{"formula": "Ba2Pd4As3P", "sg": "#115", "xc": "r2SCAN", "electronic density of states at the Fermi level N(E_F) [per eV per atom]": 0.56}
{"formula": "Ta5Nb4Pd", "sg": "P4/mmm", "xc": "r2SCAN", "electronic density of states at the Fermi level N(E_F) [per eV per atom]": 1.03}
{"formula": "Sr2Ir3CuGe4", "sg": "#115", "xc": "r2SCAN", "electronic density of states at the Fermi level N(E_F) [per eV per atom]": 0.53}
{"formula": "τ-boride Nb2Co21B6", "xc": "r2SCAN", "electronic density of states at the Fermi level N(E_F) [per eV per atom]": 0.71}
{"formula": "Y2Au3Al5", "sg": "Cmc21", "xc": "r2SCAN", "electronic density of states at the Fermi level N(E_F) [per eV per atom]": 0.29}
{"formula": "Mg6RhAg2", "sg": "#164", "xc": "r2SCAN", "electronic density of states at the Fermi level N(E_F) [per eV per atom]": 0.36}
{"formula": "Ba2Au2Ge", "sg": "#12", "xc": "r2SCAN", "electronic density of states at the Fermi level N(E_F) [per eV per atom]": 0.37}
{"formula": "Hf2TiZn", "sg": "#123", "xc": "r2SCAN", "electronic density of states at the Fermi level N(E_F) [per eV per atom]": 0.86}
{"formula": "Zn2SnSb3", "sg": "#9", "xc": "r²SCAN+rVV10", "electronic density of states at the Fermi level N(E_F) [per eV per atom]": 0.39}
{"formula": "BaInTe2", "sg": "P21/c", "xc": "r²SCAN+rVV10", "electronic density of states at the Fermi level N(E_F) [per eV per atom]": 0.11}
{"formula": "CaFe2Ge2", "sg": "#12", "xc": "r2SCAN", "electronic density of states at the Fermi level N(E_F) [per eV per atom]": 0.35}
{"formula": "Mo4Ga20Te", "sg": "I4/m", "xc": "r2SCAN", "electronic density of states at the Fermi level N(E_F) [per eV per atom]": 0.30}
{"formula": "Sr2MgRh4Sn3", "sg": "#115", "xc": "r2SCAN", "electronic density of states at the Fermi level N(E_F) [per eV per atom]": 0.43}
{"formula": "TiMoN", "sg": "#129", "xc": "r2SCAN", "electronic density of states at the Fermi level N(E_F) [per eV per atom]": 0.52}
{"formula": "AgIn2Te4", "sg": "#82", "xc": "r²SCAN+rVV10", "electronic density of states at the Fermi level N(E_F) [per eV per atom]": 0.62}
{"formula": "CaPd2Zn3", "sg": "Cmcm", "xc": "r2SCAN", "electronic density of states at the Fermi level N(E_F) [per eV per atom]": 0.36}